{"compound": "clean InAs(001) β2(2×4)", "system": "reaction Ga(C2H5)3(g) → Ga(C2H5)2* + C2H5* (dissociative adsorption) at the two atoms of one dimer (bare As and bare As), top-dimer site, 2.96 nm² simulation cell", "method": "r2SCAN+rVV10", "remark": "not checked against measurements", "ΔE_ads before reaction (negative if bound) [eV]": -1.02, "reaction energy with the separated reactants as the zero of energy, to the product [eV]": -1.76}
{"compound": "hydroxylated m-ZrO2(001) (7.5 bridging OH nm⁻²)", "system": "reaction O-H* + AlCl3 → O-AlCl2* + HCl (first ligand exchange), 1.07 nm² supercell", "method": "r2SCAN+rVV10", "remark": "not checked against measurements", "ΔE_ads before reaction (negative if bound) [eV]": -2.84, "reaction energy with both reactants and products at infinite separation [eV]": -1.93, "ΔE_rxn from the separated reactants to the separated products, at the most favourable site found [eV]": -2.41, "energy of reaction from isolated reactants to adsorbed products, before any product desorbs [eV]": -2.48, "energy needed to release the adsorbed product into the gas phase [eV]": 0.55}